Calculations on Ca₃SnN₃ (space group R-3, no. 148) with G0W0 with spin-orbit coupling yield a calculated band gap of 1.97 eV. With r2SCANh, we obtain for Nd₂Pd₂O₅ (space group P4₂/m, no. 84) (remark: 4f levels left out) a calculated band gap of 2.44 eV. Calculations on LaPO4 (space group P21/c) with r2SCAN meta-GGA yield a calculated band gap of 5.37 eV. Measurements on it find a band gap of 8.7 eV. Calculations on CaVO₂ (space group R-3m, no. 166) with HSE06 hybrid DFT yield a calculated band gap of 3.28 eV.